Computed values

According to PBE+D3(BJ), monoclinic Al$_{2}$As$_{4}$Ga$_{3}$InN$_{2}$ (Cm) has a calculated VBM–CBM gap of 0.00 eV.
According to PBE, the tetragonal Ge$_{3}$IrLa (100) surface (I4mm) (6.7 Å slab) (remark: doubtful) has a density of electronic states g(E) within roughly 0.2 eV on either side of the Fermi level of 0.363 states/eV per atom.
At the PBE+D3 level, the $\mathrm{Ga_{Si}}$ defect in orthorhombic tridymite (O$_{2}$Si) (C222$_{1}$) (1 in every 12 substituted) shows a calculated largest energy gap near the Fermi level of 5.308 eV and a calculated energy of the lowest unoccupied state relative to the highest occupied state of 0.000 eV. Measurements on undoped O2Si (quartz, P3121) find a band gap of 9.0 eV (approximate).
According to BLYP+D3, the $\mathrm{Cd_{In}}$ defect (site 4 of 8) in monoclinic ordered InSe$_{0.875}$S$_{0.125}$ (Pm) (12.5% Cd doping) has a calculated energy of the lowest unoccupied state relative to the highest occupied state of 0.000 eV.